Within PBE, rhombohedral manganese zinc silicide Mn₆ZnSi₄ (space group R3̄m) is found to have an enthalpy of formation of -0.2 eV per atom.
monoclinic HfGeSiN₄ (space group Pm) was studied in PBE (remark: doubtful: it includes the strain energy of another functional's geometry), where its enthalpy of formation equals -0.6 eV per atom.
Ni5Hg4Ga (space group P4/m) was studied in PBE, where its enthalpy of formation equals 0.1 eV per atom.
Within PBE+D3(BJ), trigonal Hf₃S₅Se (space group P3m1) is found to have an enthalpy of formation of -1.6 eV per atom.
Within PET-MAD-S 1.6 (machine-learned potential), monoclinic Pb₃Si₃Sb₈ (space group Pm) is found to have an enthalpy of formation of 0.2 eV per atom.
hexagonal In₂PCl (space group P6̄m2) was studied in rev-vdW-DF2, where its enthalpy of formation equals -0.3 eV per atom.
orthorhombic chromium manganese oxide CrMnO₄ (space group Cmmm) was studied in r2SCAN (remark: doubtful: it includes the strain energy of another functional's geometry), where its enthalpy of formation equals -2.1 eV per atom.
Within PBEsol, tetragonal tin mercury nitride Sn₂HgN₂ (space group P4mm) is found to have an enthalpy of formation of 0.4 eV per atom.
Within SCAN, monoclinic ordered WS₁.₂₅Se₀.₇₅ (space group Pm) (ordered, space group Pm, 25% unlike pairs) (remark: doubtful: it includes the strain energy of another functional's geometry) is found to have an enthalpy of formation of -0.7 eV per atom.
Within WC, cubic molybdenum niobium nitride Mo₃NbN₄ (space group Pm3̄m) is found to have an enthalpy of formation of -0.7 eV per atom.
Within PBE, tetragonal ordered Sn₀.₅Si₀.₅O₂ (space group I4̄) is found to have an enthalpy of formation of -2.1 eV per atom.
monoclinic ordered ZnSi₀.₅Ge₀.₅P₂ (space group Pc) was studied in MACE-MPA-0 (machine-learned potential), where its enthalpy of formation equals -0.3 eV per atom.